DFT results

DFT (r2SCAN) gives C10H8Cl2CuI2N2 in P-1, No. 2 (+1.5% uniaxial deformation along [100], cell otherwise fixed) a net spin moment of 0.0 μB per atom.
HSE06+D3(BJ) gives VN2S6 in R3, No. 146 an electronic density of states near the Fermi level (within about 0.2 eV) of 0.298 states/eV per atom.
MEAM (force field) predicts that L12 TiPt3 (-3% uniaxial deformation along [110]) has a strain-induced change in total energy of 11.41 meV atom⁻¹ and a σ (uniaxial, tension positive) of -8.365 GPa.
r2SCAN+D3(BJ) gives CaInCl6 in Fm-3m an electronic density of states near the Fermi level (within about 0.2 eV) of 1.164 states/eV per atom.
DFT-PBEsol predicts that Ti2CrN3 in I4/mmm (-2.25% biaxial strain in the (001) plane) has a strain-induced change in total energy of 21.60 meV atom⁻¹ and an average in-plane stress (tensile positive) of -17.59 GPa.
DFT (LDA) gives CsSbTe2 in R3m, No. 160 a conduction-band effective mass of 0.14 m_e.
EAM (force field) predicts that Co6PtNi in C2/m (+2.4% uniaxial strain along [100], other dimensions held) has a strain-induced change in total energy of 5.095 meV atom⁻¹ and a σ (uniaxial, tension positive) of 5.796 GPa.
TPSS gives K2NiF4-type Ca2GeO4 in I4/mmm (+0.5% uniaxial strain along [110]) a computed band gap Eg of 3.0 eV.
revTPSS gives CuAl2-type dichromium boride a reflectance (589 nm) of 59.89 %, a refractive index at 589 nm of 3.628, an optical constant k at λ = 589 nm of 3.842, a refractive index at 193 nm of 1.288 and an optical constant k at λ = 193 nm of 2.422.
rSCAN predicts that bismuth niobate (BiNbO4) in Cmc21, No. 36 has a hole effective mass (harmonic mean over directions) of 1.482 m_e.
rMGGAC predicts that V2WO8 in P1, No. 1 has a median energy of optical transitions of 5.495 eV.
SOGGA predicts that TlRuCrO6 in P312, No. 149 (remark: doubtful) has a ΔHf of -1.2 eV/atom.
PET-OMat-S (machine-learned potential) predicts that Cr5Ga2C3 in R-3m, No. 166 (under 8 GPa) has a volume of 10 Å³/atom.
hybrid DFT (HSE06) predicts that RhAlCu2 in Pmm2, No. 25 has a volume of 13 Å³/atom.
DFT-PBEsol predicts that ordered Ga0.25Al0.75P0.5Sb0.5 in Amm2, No. 38 has a conduction-band effective mass of 0.13 m_e.
DFT-PBEsol gives SnPb4Se5 in R-3m (+1.2% uniaxial strain along [1-100]) a volume of 28 Å³/atom.